First-principles data

| compound | system | functional | remark | BE(Hf 4f7/2) relative to E_vac of the surface prior to adsorption (single-line experimental calibration) [eV] |
|---|---|---|---|---|
| hydroxylated monoclinic HfO2(001), with 7.6 bridging OH per nm² | surface Hf atom (bonded to 6 O, and to N of the adsorbate; 1.1 Å below the adsorbate-free surface's top heavy atom) beside intact adsorbed aniline, coverage 0.95 per nm² | r²SCAN ΔSCF on r²SCAN+rVV10 geometries | its lab check passed, but had no case like this; its calibration, in a metal, may not carry over; less sure for a transition metal in a compound | 21.27 |